DFT results

MACE-MPA-0 (machine-learned potential) run on MgZnSn2O6 (Cm) finished: shear modulus (Hill average) = 29.06 GPa, Young's modulus (Hill average) = 70.98 GPa, Poisson's ratio (Hill average) = 0.221, longitudinal speed of sound in a polycrystal = 3.850 km/s, transverse speed of sound in a polycrystal = 2.303 km/s, elastic Debye temperature = 324.2 K
PET-OMAD-S (machine-learned potential) run on Ga4BAs5 (R3m) finished: shear modulus (Hill average) = 42.05 GPa, Young's modulus (Hill average) = 105.9 GPa, elastic constant C11 = 131.5 GPa, elastic constant C12 = 46.06 GPa, elastic constant C13 = 36.93 GPa, elastic constant C33 = 158.0 GPa